Computed values

Calculations on monoclinic Hg2ZnS2Se (space group Cm) with PET-MAD-S 1.6 (machine-learned potential) yield a heat of formation of -0.47 eV atom⁻¹.
Calculations on trigonal NiPtCo (space group P3m1) with SevenNet-0 (machine-learned potential) (remark: not the ground state) yield a heat of formation of 0.05 eV atom⁻¹.
With r2SCAN, we obtain for Pb3S2Se (space group P-3m1) (remark: doubtful: it includes the strain energy of another functional's geometry) a heat of formation of -0.67 eV atom⁻¹.
With PBEsol, we obtain for orthorhombic Ta2NbC3 (space group Immm) a heat of formation of -0.67 eV atom⁻¹.
Calculations on trigonal Al4SeS3 (space group P-3m1) (ordering with P-3m1 symmetry, 17% of pairs unlike) with MACE-MPA-0 (machine-learned potential) (remark: doubtful: it includes the strain energy of another functional's geometry) yield a heat of formation of -0.79 eV atom⁻¹.
Calculations on monoclinic Pb2MnB2O6 (space group P21/c) with PBE+U yield a heat of formation of -2.22 eV atom⁻¹.
With PBEsol, we obtain for trigonal GeSi3C3Sn (space group P3m1) (remark: doubtful: it includes the strain energy of another functional's geometry) a heat of formation of 0.01 eV atom⁻¹.
With PBE, we obtain for orthorhombic Ni3SiC (space group Cmcm) a heat of formation of -0.02 eV atom⁻¹.
With PBEsol, we obtain for orthorhombic BAl3As4 (space group Amm2) (Imm2 configuration) a heat of formation of -0.17 eV atom⁻¹.
Calculations on orthorhombic W3SO12 (space group Pmmm) with PBE yield a heat of formation of -1.56 eV atom⁻¹.
Calculations on a sheet of VPt2Se6 with MACE-MPA-0 (machine-learned potential) yield a heat of formation of -0.41 eV atom⁻¹.
With PBE, we obtain for hexagonal Ru3AgS3 (space group P63/m) (remark: doubtful: it includes the strain energy of another functional's geometry) a heat of formation of 0.00 eV atom⁻¹.